First-principles data

Within r2SCAN with HSE06 band edges, a Lu3Si5 contact to AlP(110) (remark: this method failed a lab check: a barrier's change between two contacts on one III–V crystal; this method failed a lab check: a barrier's change between two nitrides or other such compounds on Si or Ge) is found to have an electron injection barrier of 0.57 eV and a hole injection barrier of 1.69 eV.